Simulation summary

r²SCAN run on 4H-SiC [P63mc], Ag_Si center, 4H polytype, -3 charge state, Si site with 4 C neighbors at 1.88–1.89 Å (remark: such values missed their lab check; the frozen core may make Si's shifts 10 to 20% too large) finished: initial-state Si 2p binding-energy shift from the perfect crystal (mean over 3 atoms 3.0 Å from the defect's centre) = -1.34 eV, initial-state Si 2p binding-energy shift from the perfect crystal (mean over 6 atoms 3.1 Å from the defect's centre) = -1.39 eV, initial-state Si 2p binding-energy shift from the perfect crystal (mean over 3 atoms 3.2 Å from the defect's centre) = -1.41 eV
r²SCAN run on α-quartz SiO2 [P3221], Ge on Si's site next to interstitial Li, charge -1 (remark: such values missed their lab check) finished: initial-state Si 2p binding-energy shift from the perfect crystal (one atom 4.3 Å from the defect's centre) = -0.43 eV, initial-state O 1s binding-energy shift from the perfect crystal (one atom 4.3 Å from the defect's centre) = -0.65 eV, initial-state O 1s binding-energy shift from the perfect crystal (mean over 2 atoms 4.6 Å from the defect's centre) = -1.31 eV